Computed values

Compound	Symmetry	System	Theory	Remark	Result
Cd2HgZnS2Se2	Aem2	-	PBEsol+D3(BJ)	doubtful: it includes the strain energy of another functional's geometry	energy relative to the composition-weighted average of Cd3ZnS2Se2 and Hg3ZnS2Se2 in their Pmm2 forms 1.125 meV atom⁻¹
In5GaTe5Se	-	sheet	LAK	-	ionization energy 5.67 eV
YSc2InN4	C2/m	(010) face, 8.2 Å thick layer	PBEsol	-	ionization energy 3.55 eV
Pb2SnSSe2	P3m1	-	PET-MAD-S 1.6 (machine-learned potential)	doubtful: the cell is unstable against strain in DFT	Voigt–Reuss–Hill shear modulus 23.68 GPa; Hill-averaged Young's modulus 61.36 GPa; second-order elastic constant C11 80.18 GPa; second-order elastic constant C12 30.37 GPa; second-order elastic constant C13 39.82 GPa; second-order elastic constant C33 69.62 GPa